| formula | theory | shortest bond from adsorbate C to surface Cu [Å] | shortest bond from adsorbate O to surface Cu [Å] | longest C-C bond length within the adsorbate [Å] | C-H bond length within the adsorbate [Å] | C-O bond length within the adsorbate [Å] |
|---|---|---|---|---|---|---|
| CCCHCO adsorbed on Cu(111) | rev-vdW-DF2 | 1.93 | 2.09 | 1.41 | 1.10 | 1.27 |